Computed values

According to r²SCAN, NbTi2N3 [C2/m] (+1.2% shear strain between [010] and [100]) has a N(E) within ~0.4 eV of EF of 0.407 states/eV per atom. At the PBE0@PBE level, ordered Ge0.25Si0.75O2 [Immm] (+6.75% shear strain between [010] and [100]) shows a theoretical direct gap Eg,dir of 6.620 eV.